Calculated properties

When the reaction O-Co(C5H5)* + H2O2 → O-Co(OOH)* + CpH (co-reactant's ligand exchange; following O-H* + CoCp2 → O-Co(C5H5)* + CpH; the grafted Co is bonded to one O and one OH of the surface) on low-cristobalite SiO$_{2}$(101) with 4.9 single silanol groups per square nanometre (1.63 nm² supercell) is calculated with transition-state theory on RPBE//r²SCAN+rVV10 (remark: r2SCAN+rVV10 missed its lab check on barriers; a lower path may exist; a spin crossing wasn't calculated; the reference surface isn't in its lowest form; the reference surface relaxed to a lower form; the surface rearranged as it relaxed), the log10 of the rate of crossing the barrier in s⁻¹ (from the gas at 1 Torr, per free site, 100 °C) is -5.1, the log10 of the rate of crossing the barrier in s⁻¹ (from the gas at 1 Torr, per free site, 200 °C) is -3.7, the log10 of the rate of crossing the barrier in s⁻¹ (from the gas at 1 Torr, per free site, 300 °C) is -2.9, the log10 of the rate of crossing the barrier in s⁻¹ (from the gas at 1 Torr, per free site, 400 °C) is -2.2, the log10 of the rate constant of crossing the barrier in s⁻¹ (from the adsorbed state, 100 °C) is 0.2 and the log10 of the rate constant of crossing the barrier in s⁻¹ (from the adsorbed state, 200 °C) is 3.1.
We ran transition-state theory on RPBE//r²SCAN+rVV10 on the etch step (*Si)2(*SiH)Si(NH2) + HCl(g) → (*Si)2SiCl(NH2) + *SiH2 (HCl breaking the Si-Si dimer bond) on Si(100)-(2×1):H with one H per dimer atom (cell area 1.18 nm²) (remark: r2SCAN+rVV10 missed its lab check on barriers; a higher saddle may lie on the way) and found that its log10 of the rate of crossing the barrier in s⁻¹ (from the gas at 1 Torr, per free site, 25 °C) is -18.0, its log10 of the rate of crossing the barrier in s⁻¹ (from the gas at 1 Torr, per free site, 250 °C) is -9.2 and its log10 of the rate of crossing the barrier in s⁻¹ (from the gas at 1 Torr, per free site, 600 °C) is -4.4.